Crystal; Space group; Case; Theory; Result; experiment
Ta2O5; Cmmm; (100) biaxial strain, ε = -2%; DFT-PBEsol; "lattice constant a 3.902 Å; lattice constant b 12.75 Å; lattice constant c 3.791 Å; density 7.779 g/cm³; mean distance to the nearest neighbour 1.923 Å; shortest distance from Ta to its first shell of neighbours 1.890 Å"; unstrained Ta2O5 (phase not stated): density = 8.2 g/cm³ (printed as specific gravity)
ZrHfGe2O8; P422; -; DFT-PBEsol; "lattice constant a 5.098 Å; lattice constant c 4.692 Å; density 7.394 g/cm³; mean distance to the nearest neighbour 1.859 Å; shortest distance from Ge to its first shell of neighbours 1.793 Å; longest distance from Ge to its first shell of neighbours 1.793 Å"; -
Ni3PdFe3Mn; P4mm; -; DFT-PBE; "lattice constant a 2.620 Å; lattice constant c 14.26 Å; density 8.568 g/cm³; mean distance to the nearest neighbour 2.534 Å; shortest distance from Pd to its first shell of neighbours 2.620 Å; longest distance from Pd to its first shell of neighbours 2.737 Å"; -
Mg3CO; Cmme; at 8 gigapascals; DFT-PBE; "lattice constant a 7.141 Å; lattice constant b 7.278 Å; lattice constant c 4.982 Å; density 2.589 g/cm³; mean distance to the nearest neighbour 2.150 Å; shortest distance from O to its first shell of neighbours 2.211 Å"; -
Mn2BiSbO6; R3; NM calculation; DFT-PBE; "lattice constant a 5.469 Å; lattice constant c 13.37 Å; density 7.717 g/cm³; mean distance to the nearest neighbour 2.007 Å"; -
AlGaSe3; C2/m; at 0.5 gigapascals; DFT-PBE; "lattice constant a 16.39 Å; lattice constant b 3.844 Å; lattice constant c 7.440 Å; density 4.848 g/cm³; mean distance to the nearest neighbour 2.462 Å; shortest distance from Se to its first shell of neighbours 2.400 Å"; -
Ni6CoFe7; P4/mmm; -; DFT-PBEsol; "lattice constant a 2.464 Å; lattice constant c 24.73 Å; density 8.871 g/cm³; mean distance to the nearest neighbour 2.464 Å; shortest distance from Co to its first shell of neighbours 2.464 Å; longest distance from Co to its first shell of neighbours 2.473 Å"; -
As4SeS; Pc; -; r²SCAN+D3(BJ); "lattice constant a 6.389 Å; lattice constant b 10.75 Å; lattice constant c 3.892 Å; density 5.153 g/cm³; mean distance to the nearest neighbour 2.351 Å; β of the conventional cell 98.17 °"; -
Mn3K2Rb2O5; P-1; -; PBE+U; "lattice constant a 6.406 Å; lattice constant b 8.988 Å; lattice constant c 9.069 Å"; -
CuAu-ordered AlGaN2; -; -3% axial strain in the [001] direction; DFT-PBEsol; "lattice constant a 3.177 Å; lattice constant c 4.292 Å; density 4.782 g/cm³; mean distance to the nearest neighbour 1.904 Å; shortest distance from N to its first shell of neighbours 1.890 Å; longest distance from N to its first shell of neighbours 1.944 Å"; -
InAgPdFe; F-43m; at 2 gigapascals; DFT-PBEsol; "lattice constant a 6.305 Å; density 10.20 g/cm³; mean distance to the nearest neighbour 2.730 Å; shortest distance from Ag to its first shell of neighbours 2.730 Å; longest distance from Ag to its first shell of neighbours 2.730 Å; change in volume -1.382 %"; -
InGa3Te4; P3m1; +1.5% biaxial strain in the (0001) plane; PBE+D3(BJ); "lattice constant a 4.191 Å; lattice constant c 16.77 Å; density 5.433 g/cm³; mean distance to the nearest neighbour 2.639 Å; shortest distance from In to its first shell of neighbours 2.619 Å; longest distance from In to its first shell of neighbours 2.831 Å"; -